Simulation summary

Compound & Space group & Case & Method & Remark & Result & measured \\
\hline
AlTaO4 & Cmc21 & on the lattice of ScTaO4 & GGA-PBEsol & - & theoretical band gap 3.46 eV & - \\
lanarkite (Pb$_2$SO$_5$) & - & +2% biaxial strain in the (001) plane & GGA-PBE & - & energy relative to the unstrained cell 2.475 meV/atom; mean in-plane stress, positive in tension 1.232 GPa & - \\
Fe$_2$CoNi & P4/mmm & -0.5% biaxial strain in the (001) plane & PET-OMat-S (machine-learned potential) & - & volume 10.3 Å³ per atom & - \\
ZnSnS2 & P4mm & - & rev-vdW-DF2 & doubtful & density of states within about 0.2 eV of the Fermi level 0.175 states/eV per atom & - \\
PbSi9 & I-4 & +3.6% shear strain between [110] and [001] & WC & doubtful: the gap is so narrow that the bands may be inverted & hole mass (harmonic mean over directions) 0.213 m_e & - \\
SnTiS2Se2 & P3m1 & -1% biaxial strain in the (0001) plane & rVV10 & - & lowest optical phonon at the zone centre (negative if imaginary) 25.11 cm⁻¹ & - \\
PbCdSe2 & Cm & - & r2SCAN+rVV10 & - & volume 27.3 Å³ per atom & - \\
Sr$_2$TiNbO$_6$ & P4/mmm & at 8 GPa & r2SCAN+rVV10 & - & density of states within about 0.2 eV of the Fermi level 0.189 states/eV per atom & - \\
PbHg$_2$I$_6$ & R3m & - & PBE+D3(BJ) & - & density 6.713 g/cm³; mean distance to the nearest neighbour 3.106 Å; lattice constant a 4.364 Å; lattice constant c 61.64 Å; mean distance from the Hg site to its 6 nearest neighbours 3.051 Å & - \\
SbVTe$_4$ & P6$_3$/mmc & - & PBE+D3(BJ) & - & formation energy -0.08 eV per atom & - \\
W$_2$MoS$_6$ & P3m1 & +3% biaxial strain in the (0001) plane & GFN1-xTB (tight binding) & doubtful: it relaxed to a cell whose proportions differ from the given one's by over 8% & energy relative to the unstrained cell 20.39 meV/atom; mean in-plane stress, positive in tension 6.079 GPa & - \\
Na3Cl2Br & I4/mmm & +2% biaxial strain in the (110) plane & GGA-PBE & - & theoretical smallest direct gap 4.464 eV & - \\
half-Heusler MnCoSb & F$\bar{4}$3m & - & GGA-PBEsol & - & lattice constant a 5.861 Å; density 7.776 g/cm³; mean distance to the nearest neighbour 2.538 Å & a = 5.899 Å (C1) \\
Fe$_2$Co$_2$Pd & R3m & - & r²SCAN & doubtful: two programs disagree under PBEsol & density of states within about 0.2 eV of the Fermi level 0.830 states/eV per atom; spin polarisation near the Fermi level -68.01 % & - \\
HfGeSi2O8 & Pmmm & - & MACE-MPA-0+D3(BJ) (machine-learned potential) & - & volume 9.5 Å³ per atom & - \\
PtSTe & P3m1 & - & optB88-vdW & - & density of states within about 0.2 eV of the Fermi level 0.262 states/eV per atom; mean Fermi velocity 4.534 10⁵ m/s & - \\